Simulation summary

Calculations on SrCdZnO3 (P21/m) with r²SCAN yield a volume of 13.4 Å³ per atom.

Calculations on C10H14N2O4 (P-1) with r2SCAN+rVV10 yield a volume of 8.0 Å³ per atom.

With r²SCAN, we obtain for cubic barium plutonium oxide BaPu2O4 (Fd-3m) a volume of 19.2 Å³ per atom.

Calculations on Ba2AgUS5 (Cmc21) with r2SCAN+rVV10 yield a volume of 26.2 Å³ per atom.

Calculations on monoclinic intermetallic Sr4Ag5Zn2 (P2/m) with r²SCAN yield a volume of 26.9 Å³ per atom.

Calculations on tetragonal intermetallic CrFePt14 (P4/mmm) with r²SCAN yield a volume of 15.0 Å³ per atom.

With r²SCAN, we obtain for monoclinic scandium chromium silicide Sc2CrSi2 (C2/m) a volume of 17.5 Å³ per atom.

Calculations on rhombohedral sodium calcium mercury fluoride Na2CaHgF6 (R3) with r²SCAN yield a volume of 14.7 Å³ per atom.

With r²SCAN, we obtain for monoclinic rubidium mercury palladium fluoride RbHgPdF6 (C2) a volume of 19.2 Å³ per atom.

Calculations on orthorhombic SiNCl (Pca21) with r2SCAN+rVV10 yield a volume of 17.4 Å³ per atom.

Calculations on La7BiBr12 (R-3m) with r2SCAN+rVV10 yield a volume of 30.1 Å³ per atom.

With r²SCAN, we obtain for hexagonal intermetallic Nb2NiZn3 (P63/mmc) a volume of 14.2 Å³ per atom.